DFT results

TiN(111), with a full layer of O in the places of the next N, and H on one O in three, N atom (in C8H27MoN4; bonded to 2 C and Mo) of reacted Mo(NMe2)4 (turned into C8H27MoN4 (with H3 from the slab, on O)), coverage 1.08 per nm²; r²SCAN ΔSCF on r²SCAN+rVV10 geometries (remark: not checked against measurements; an idealized termination; other products may be lower); initial-state part of the N 1s shift (relative to N bonded to 2 C and Mo in gaseous Mo(NMe2)4, after adding the adsorbate-free surface's work function): 1.13 eV
bare RuAl(110), N atom (bonded to 2 C and Hf) of intact adsorbed HfCp(NMe2)3, coverage 1.00 per nm²; r²SCAN ΔSCF on r²SCAN+rVV10 geometries (remark: not checked against measurements; partly dissociated, with a bond stretched by over 18%; at best metastable, as a reacted form is lower); initial-state part of the N 1s shift (relative to N bonded to 2 C and Hf in gaseous HfCp(NMe2)3, after adding the adsorbate-free surface's work function): 1.38 eV